Calculated properties

* BN (space group P6_3/mmc): DFT (PBEsol) (remark: doubtful) hole eff. mass (directional harmonic avg.) 1.125 mₑ
* PbCdF4 (space group P4/mmm), +3% uniaxial strain along [110], other dimensions held: PW91 hole eff. mass (directional harmonic avg.) 2.455 mₑ
* cubic SrTiO3 (space group Pm-3m), at 7.5 GPa: PW91 (remark: doubtful) hole eff. mass (directional harmonic avg.) 1.156 mₑ
* AlInGa2O6 (space group P-3m1), +0.75% biaxial strain in the (10-10) plane: DFT (PBEsol) (remark: doubtful) hole eff. mass (directional harmonic avg.) 1.509 mₑ
* K2SnBr6 (space group P21/c), -1.5% biaxial strain in the (001) plane, other dimensions held: DFT (PBEsol) (remark: doubtful) hole eff. mass (directional harmonic avg.) 2.627 mₑ
* ZnCl2 (space group Ibam): DFT (PBEsol) (remark: doubtful) hole eff. mass (directional harmonic avg.) 1.169 mₑ
* CdZnS2 (space group R3m), +1.12% shear strain between [11-20] and [1-100]: DFT (PBE) hole eff. mass (directional harmonic avg.) 0.384 mₑ, strain energy 0.227 meV/atom, σ_shear 0.287 GPa
* SnGeS2 (space group Pmn2_1), +4.5% shear strain between [001] and [010]: DFT-LDA hole eff. mass (directional harmonic avg.) 0.333 mₑ
* alpha-Si3N4 (space group P31c), -0.75% biaxial strain in the (0001) plane: DFT-LDA hole eff. mass (directional harmonic avg.) 1.457 mₑ
* Pb2HfSnO6 (space group P4/mmm): revPBE hole eff. mass (directional harmonic avg.) 1.742 mₑ
* SrBiSe2F, sheet: DFT-LDA hole eff. mass (directional harmonic avg.) 0.094 mₑ
* CdZnIn4O8 (space group F-43m), +1.5% uniaxial strain along [001], other dimensions held: r2SCAN meta-GGA (remark: doubtful) hole eff. mass (directional harmonic avg.) 2.664 mₑ
* YTaO4 (space group P-4m2): MS2 hole eff. mass (directional harmonic avg.) 1.380 mₑ
* AgCu7O4 (space group C2/m): DFT (PBEsol) hole eff. mass (directional harmonic avg.) 0.782 mₑ
* Ge2Si3 (space group C2/m), +2% biaxial strain in the (001) plane: r2SCAN meta-GGA hole eff. mass (directional harmonic avg.) 0.171 mₑ, strain energy 9.178 meV/atom, average in-plane stress (σxx + σyy)/2 (tensile > 0) 3.501 GPa
* Ga2AlB3N6 (space group Amm2): PBE+D3(BJ) (remark: doubtful) hole eff. mass (directional harmonic avg.) 0.841 mₑ